Simulation summary

| formula | case | method | remark | ⁷¹Ga quadrupolar coupling constant C_Q [MHz] |
|---|---|---|---|---|
| low-density a-InGaZnO₄ model with ρ = 5.53 g·cm⁻³ | Ga atom (bonded to 4 O; 3.09 Å from the defect) at an O vacancy holding one H (charge -1; as H on metal; the missing O was bonded to 2 In, 1 Ga and 1 Zn; nearest metals Zn at 1.6 Å, In at 2.0 Å, In at 2.7 Å, Ga at 3.3 Å and Zn at 3.4 Å) | LAK on r2SCAN geometries | such values missed their lab check; a learned potential made the glass; metals trap two of the electrons, and in HSE06 such forms are almost never as stable as charge +1; includes a lasting rearrangement of the glass | 18.2 |